{"formula": "ordered ZnS0.8Se0.2", "sg": "I-4m2, No. 119", "case": "(100) surface plane, 7.7 Å thick layer", "xc": "PBEsol+D3(BJ)", "ionization potential [eV]": 5.98}
{"formula": "Cd5S2SeTe2", "sg": "Cm, No. 8", "case": "(010) surface plane, 4.3 Å thick layer", "xc": "r²SCAN", "ionization potential [eV]": 5.92}
{"formula": "ordered Mg0.5Hg0.5S", "sg": "R-3m, No. 166", "case": "(11-20) surface plane, 3.9 Å thick layer", "xc": "r²SCAN", "ionization potential [eV]": 6.45}
{"formula": "indium(III) sulfide", "case": "nanosheet", "xc": "vdW-DF2", "ionization potential [eV]": 7.07}
{"formula": "Be2HgZnSe4", "sg": "Cm", "case": "(010) surface, 7.7 Å film", "xc": "PBEsol+D3(BJ)", "ionization potential [eV]": 5.78}
{"formula": "In2Ga4Te5Se", "case": "Sb substitutional on Te (SbTe) (site 3 of 5) in a sheet, 1/15 substitution", "xc": "HSE06", "remark": "doubtful", "ionization potential [eV]": 5.64}
{"formula": "Rb2Te5", "sg": "C2/m, No. 12", "case": "(110) surface plane, 13.5 Å thick layer", "xc": "HSE06", "ionization potential [eV]": 3.96}
{"formula": "BeCu2I4", "sg": "I-42m, No. 121", "case": "(101) surface plane, 15.8 Å thick layer", "xc": "r²SCAN+D4", "ionization potential [eV]": 5.40}
{"formula": "Ba2CdAsBi", "sg": "Cmc2_1, No. 36", "case": "(100) surface plane, 7.1 Å thick layer", "xc": "PBEsol", "ionization potential [eV]": 3.46}
{"formula": "YTaN2O", "sg": "Pnma", "case": "(100) surface, 11.4 Å film", "xc": "HSE06", "ionization potential [eV]": 6.10}
{"formula": "lead telluride", "case": "thin (11-20)-oriented layer, thickness ≈ 11 Å, Ge substituted for the outermost Pb", "xc": "r²SCAN", "ionization potential [eV]": 4.76}
{"formula": "cadmium stannate", "sg": "C2/m, No. 12", "case": "(110) surface plane, 12.5 Å thick layer", "xc": "LDA", "ionization potential [eV]": 6.56}
{"formula": "Pb6S2SeTe3", "sg": "C2/m", "case": "(010) surface, 13.2 Å film", "xc": "vdW-DF2", "ionization potential [eV]": 5.03}
{"formula": "double perovskite MgLa2RhO6", "case": "(010) surface plane, 5.6 Å thick layer", "xc": "r²SCAN", "ionization potential [eV]": 5.10}
{"formula": "Hf2ZrS4Se2", "sg": "C2, No. 5", "case": "nanosheet, 2 monolayers", "xc": "LDA", "ionization potential [eV]": 6.24}
{"formula": "MgZn2O3", "sg": "Pmn2_1, No. 31", "case": "(100) surface plane, 9.7 Å thick layer", "xc": "AM05", "ionization potential [eV]": 5.39}
{"formula": "potassium tetrafluoropalladate(II)", "sg": "C2/m, No. 12", "case": "(110) surface plane, 10.0 Å thick layer", "xc": "r²SCAN", "ionization potential [eV]": 4.90}
{"formula": "SnTiO3", "sg": "P2_1/m, No. 11", "case": "(010) surface plane, 7.5 Å thick layer", "xc": "PBEsol", "ionization potential [eV]": 5.93}
{"formula": "NiGaO3", "case": "(001) film, about 9 Å thick ({0001} on the underlying hexagonal axes), with Al for the outermost Ga", "xc": "HSE06", "ionization potential [eV]": 7.52}
{"formula": "LiAlH4", "sg": "I41/a", "case": "(001) surface, 10.4 Å film", "xc": "HSE06", "ionization potential [eV]": 7.28}
{"formula": "BaLaNO", "sg": "Pca2_1, No. 29", "case": "(010) surface plane, 8.6 Å thick layer", "xc": "HSE06", "ionization potential [eV]": 2.07}
{"formula": "ordered Sn0.5Ge0.5Se", "sg": "P2_1/m, No. 11", "case": "nanosheet, 2 monolayers", "xc": "r²SCAN+rVV10", "ionization potential [eV]": 4.83}
{"formula": "potassium polonide", "sg": "Fm-3m, No. 225", "case": "(111) surface plane, 14.3 Å thick layer", "xc": "HSE12", "ionization potential [eV]": 4.05}
{"formula": "CsLiCu2Br4", "sg": "I222, No. 23", "case": "(100) surface plane, 9.8 Å thick layer", "xc": "HSE06", "ionization potential [eV]": 6.56}